Task: estimate the PBE0-D3(BJ) on r²SCAN+rVV10 geometries result for the reaction In-O + H2S → In-SH + H-O of one molecule with one In-O bond in amorphous InGaZnO4 (at one 2.23 Å bond picked for a low transition state, with the attacked In bonded to 6 O, and the leaving O to 1 Ga, 2 Zn and 1 In at angles of 95°, 123° and 126° to the bond) (remark: a learned potential made the glass).
Answer: calculated electronic gap of the cell at k = 0 before the gas molecule enters 3.42 eV

Q: What does PBE0-D3(BJ) on r²SCAN+rVV10 geometries give for the reaction Al-O + CH3OH → Al-OCH3 + H-O of one molecule with one Al-O bond in LaAlO<sub>3</sub> (amorphous) (at one 1.81 Å bond picked as typical, with the attacked Al bonded to 4 O, and the leaving O to 2 Al and 2 La at angles of 94°, 97° and 158° to the bond) (remark: a learned potential made the glass; the attacked bond doesn't fully break)?
A: The calculated Γ-point band gap of the cell at the transition state is 6.03 eV and the calculated product-state energy gap of the cell at the Gamma point is 6.05 eV.